An ordered monolayer of the alcohol C10H5F17O (R-OH → RO* + H*, R = 1H,1H,2H,2H-perfluorodecyl, H* on a surface anion) on pristine GaN(10-10) (1-molecule cell, 3.04 molecules/nm²) was studied in rev-vdW-DF2, where its number of gauche defects in the tails equals 0 per cell, its average number of bonds between adsorbate and surface, Nb equals 1 per molecule and its bond distance between the adsorbate O and the surface Ga equals 1.84 Å.